Computed values

compound & space group & method & MoIn3–NbIn3 mixing energy (I4/mmm endmembers as reference) [meV/atom] & VRH Poisson's ratio & polycrystalline longitudinal elastic wave velocity v_l [km/s] & aggregate shear-wave velocity V_S [km/s] & elastic Debye temperature θ_D [K] \\
\hline
Nb2MoIn9 & Fmmm & PBEsol & 8.113 & 0.366 & 4.041 & 1.857 & 229.2 \\